Simulation summary

Compound; Space group; Case; Functional; Remark; Magnetization M [μB/atom]
Ca2ScRuO6; Fm-3m; -; LDA; not the ground state; 0.11
Ba2CrVSO5; I4mm; on the lattice of Ba2CrNbSO5; r2SCAN; -; 0.30
Y2TiInN; P4/mmm; on the lattice of Y2HfInN; r2SCAN; -; 0.34
SrCaFe4Ge4; Cmmm; -; r2SCAN+rVV10; -; 1.05
WCo2Ni; P4/mmm; on the lattice of TiCo2Ni; WC; -; 0.00
BaFeRuO6; P312; -; HSE06; doubtful; 0.00
VFe3Se4; P-43m; -; HSE06; doubtful; 1.12
GdFe2Si2; I4/mmm; -; MGGAC; -; 2.21